DFT results

Compound; Symmetry; Case; Functional; Remark; Result
Re2SSe3; P-6m2; on the lattice of W2SSe3; PBE+D3(BJ); -; "mean distance to the nearest neighbour 2.488 Å; mean distance from the Re site to its 6 nearest neighbours 2.505 Å"
tetragonal La4AgHgCu2Sb8; I-42m; -3% uniaxial strain along [001], other dimensions held; DFT-PBE; doubtful; "density of states within about 0.4 eV of the Fermi level 0.221 states/eV per atom; energy relative to the unstrained cell 6.442 meV/atom"